Calculated properties

HSEsol run on half-Heusler HfPtGe [F-43m] finished: calculated band gap = 1.57 eV
GFN1-xTB (tight binding) run on WTiSe4 [P-6m2] (remark: doubtful: it relaxed to a cell whose proportions differ from the given one's by over 8%) finished: density of states within about 0.4 eV of the Fermi level = 0.528 states/eV per atom